compound  space group  case  functional  remark  segregation energy (on the site nearest the fault plane, negative if bound) [eV]  segregation energy (on the lowest site near the fault, negative if bound) [eV]
cubic Ru  Fm-3m  Ge on Ru's site at the coherent twin boundary on (111)  DFT-r2SCAN  not checked against measurements; the reference site may not be converged  0.160  -0.029